* holmium scandate(121) slab (space group Pnma): r²SCAN+rVV10 (remark: 4f levels left out) electron affinity at the semilocal level 1.73 eV, ionization energy (IE) calculated with a semilocal XC functional 6.86 eV
* BaCuO2(O2) (space group P-1): r²SCAN+U volume per atom 15.0 Å³ per atom
* GdRhTe (space group F-43m): r²SCAN ΔE_f -1.21 eV atom⁻¹
* Gd2Hg (space group I4/mmm), (110) surface: r²SCAN electron work function 3.61 eV
* SrCaO2 (space group R-3m), (10-14) surface: r²SCAN specific surface energy 0.67 J m⁻²
* Ba3P4 (space group Fdd2): r²SCAN+rVV10 theoretical band gap 0.65 eV
* Ba2Nb5O9 (space group P4/mmm), Cl interstitial defect (Cl(i)): r²SCAN (remark: with one O atom pushed out of its site) relaxation volume of one Cl interstitial 23.8 Å^3
* Sc5As4S (space group Immm): r²SCAN ρ 4.63 g/cm3, decomposition energy (negative if stable) 4 meV per atom, crystal binding energy relative to isolated atoms 5.17 eV atom⁻¹, D(E_F) 0.22 per eV per atom
* Ag16HgCd7Si8S32 (space group Cm): r²SCANh magnetic moment 0.00 μ_B/atom
* Ti16Si31P (space group C2): r²SCAN ρ 4.14 g/cm3, decomposition energy (negative if stable) 33 meV per atom, crystal binding energy relative to isolated atoms 5.18 eV atom⁻¹, D(E_F) 0.33 per eV per atom
* Sc2Zn16Ge(10-10) slab (space group R3m): r²SCAN specific surface energy 1.11 J m⁻²
* MgMo2O4 (space group Pnma): r²SCAN+U magnetic moment 0.00 μ_B/atom
* BaCu6P2 (space group P4/mmm): r²SCAN volume per atom 16.0 Å³ per atom
* Cd2GeSiP4 (space group I-4), interstitial Se: the study of a defect (r²SCAN, against HSE06's band edges) defect formation enthalpy at mid-gap E_F under the growth conditions most favourable to the defect 3.27 eV, interstitial E_f at E_F = E_g/2 (elemental chemical potential) 2.35 eV
* Ti15MnSi16 (space group Cm): LDA elastic shear modulus 104 GPa, Young's modulus 257 GPa
* Cd5OS4(312) slab (space group I-4): r²SCAN+rVV10 ionization energy (IE) calculated with a semilocal XC functional 6.24 eV, electron affinity at the semilocal level 5.12 eV
* TlLaTe2 (space group R-3m): HSE theoretical smallest valence-to-conduction band separation at the same k-point 2.19 eV, bandgap calculated with spin–orbit coupling (SOC) 1.24 eV
* LaNi2Si2 (space group I4/mmm): GGA-PBEsol ΔE_f -0.82 eV atom⁻¹
* orthorhombic chromium orthovanadate(010) slab (space group Cmcm), on: cation: r²SCAN+U CO adsorption energy at a metal or metalloid cation site -0.58 eV, H2O adsorption energy at a metal or metalloid cation site -1.03 eV, adsorption energy difference (CO minus H2O) at a metal or metalloid cation site 0.45 eV
* Zr7N8 (space group P-1), osmium dissolved at low concentration: r²SCAN heat of solution of osmium on the zirconium sublattice 2.52 eV, E_sol(Os_Zr) at the solubility limit 2.52 eV, relaxation volume of Os on the Zr site -4.9 Å^3
* PrPdZn (space group P-62m): r²SCAN ρ 8.16 g/cm3, decomposition energy (negative if stable) 10 meV per atom, D(E_F) 0.63 per eV per atom
* zinc-blende boron arsenide: r²SCAN ΔE_f -0.10 eV atom⁻¹
* Y2Mo3Si4 (space group P21/c): LDA magnetic moment 0.00 μ_B/atom
* Sr7Cu8CoO16 (space group Cm): r²SCAN+U incompressibility 112 GPa